Computed values

compound	space group	case	method	remark	result
Y2NiPt3Si4	P-4m2	neutral Si vacancy, site 1d at 0 0 0.5, Si-rich	r2SCAN	-	unrelaxed formation energy 1.35 eV; change of net moment 0.0 μB
CuNi2(PO4)2	P21/c	-	r2SCAN+U	-	net moment 0.23 μB/atom
SrLuCuSe3	Cmcm	(011) surface, ending in Cu over Se	r2SCAN	-	outer atoms move out from slab middle (Cu) -0.37 Å
(111) Rh3Nb surface	Pm-3m, no. 221	Rh3Nb-terminated, with Rh3Nb beneath	r2SCAN	-	work function 4.95 eV
orthorhombic Cu8SiSe6	-	Ni substitutional on Cu, site 4b at 0.19 0.0 0.21	r2SCAN with HSE06 band edges	further charges may be stable; By its imaginary polar vibration the perfect crystal would distort at 0 K, and these numbers are for the undistorted form	transition level above valence band (0/-1) 1.00 eV; transition level below conduction band (0/-1) 0.29 eV
GaHg2AgS4	I-42m, no. 121	missing Ga atom, in the growth that favours it most	r2SCAN with HSE06 band edges	further charges may be stable	formation energy with Fermi level at valence band top (charge +3) -0.11 eV; formation energy with Fermi level at valence band top (charge +2) 0.58 eV; formation energy with Fermi level at valence band top (charge +1) 1.05 eV; formation energy with Fermi level at valence band top (charge 0) 1.95 eV; formation energy with Fermi level at valence band top (charge -1) 2.68 eV; formation energy with Fermi level at valence band top (charge -2) 3.82 eV
IGZO (InGaZnO4)	P2/m, no. 10	N substitutional on O paired with a Zn-on-Ga antisite, an ordered alloy	PBE0	the host may rearrange around N_O–Zn_Ga(+2); the host may rearrange around N_O(+3); N_O(+3) may not be converged	binding energy (positive if they attract) (N_O(+3) + Zn_Ga(-1) → N_O–Zn_Ga(+2)) 1.78 eV
GaLaTe2	P21/m, no. 11	F substitutional on Te, site 2e at 0.7 0.25 0.42	r2SCAN+rVV10 with HSE06 band edges	further charges may be stable	emission width at 300 K (hole capture at charge -1) 0.24 eV
zinc sulfide (ZnS)	F-43m, no. 216	diffusion of interstitial Al, zinc-blende, charge state +1	HSE06	-	migration barrier (in all three dimensions) 0.77 eV
Pt2PdSn	P4/mmm	(100) surface, ending in PtPd over PtSn	r2SCAN	-	work function 5.21 eV
Sr2ZnP2	Ibam	C on P's site, in the growth that favours it most	r2SCAN+rVV10 with HSE06 band edges	-	formation energy with Fermi level in mid gap 2.85 eV
BeZn3O4	Pmn21, no. 31	Li substitutional on Be, in the growth that favours it most	r2SCAN with HSE06 band edges	further charges may be stable	formation energy with Fermi level at valence band top (charge +1) 2.34 eV; formation energy with Fermi level at valence band top (charge 0) 1.74 eV; formation energy with Fermi level at valence band top (charge -1) 2.54 eV
CdCu2SiSeS3	Cm, no. 8	missing Se atom	r2SCAN with HSE06 band edges	-	zero phonon line (hole capture at charge -1) 1.86 eV; relaxation energy (hole capture at charge -1) 0.48 eV; mean phonon energy (hole capture at charge -1) 16 meV; lower bound on the Huang Rhys factor (hole capture at charge -1) 29.1; classical barrier to nonradiative capture (hole capture at charge -1) 1.01 eV; emission peak if radiative (hole capture at charge -1) 1.38 eV
PbNaB5O9	P21/c, no. 14	Pb-on-Na antisite	r2SCAN with HSE06 band edges	further charges may be stable	zero phonon line (hole capture at charge 0) 4.54 eV; relaxation energy (hole capture at charge 0) 1.23 eV; mean phonon energy (hole capture at charge 0) 60 meV; classical barrier to nonradiative capture (hole capture at charge 0) 2.22 eV; emission peak if radiative (hole capture at charge 0) 3.31 eV; emission width at 300 K (hole capture at charge 0) 0.71 eV
Cu2MgSiTeSe3	Cm	N on Te's site	DD-RSH-CAM	-	transition level above valence band (0/-1) 0.08 eV; transition level below conduction band (0/-1) 2.19 eV
(121) Au2SrO4 surface	I41/a, no. 88	O-terminated, with O and Sr beneath, from the bulk band edges	r2SCAN	-	electron affinity 3.93 eV